First-principles data

Hf2CoRh (P4/mmm, No. 123) by r2SCAN → largest spin moment within a sphere 1.56 μB